Computed values

ordered K$_{0.5}$Li$_{0.5}$I (space group Cmcm, no. 63) / r2SCAN+rVV10 shifted to the HSE06 gap / index of refraction along a at a wavelength of 589 nm: 1.83 / refractive index at 589 nm for light polarized along b: 1.84 / c-axis refractive index at 589 nm: 1.83
C$_{26}$H$_{16}$N$_4$O$_4$ (space group P$\bar{1}$, no. 2) / r2SCAN+rVV10 shifted to the HSE06 gap / refractive index n at 58° from [100] (λ = 589 nm): 1.77 / refractive index n at 45° from [100] (λ = 589 nm): 2.09 / RI at 589 nm (31° from the c axis): 2.39
RaCe2CoS5 (space group I4/mcm) / r2SCAN shifted to the HSE06 gap / refractive index perpendicular to the c axis at 589 nm: 2.59 / c-axis refractive index at 589 nm: 2.74
Na$_2$YSbTe$_4$ (space group P2/m, no. 10) / r2SCAN+rVV10 shifted to the HSE06 gap / index of refraction at 589 nm almost perpendicular to the ab-plane: 3.66 / refractive index n at 4° from [100] (λ = 589 nm): 4.92 / refractive index at 589 nm for light polarized along b: 5.10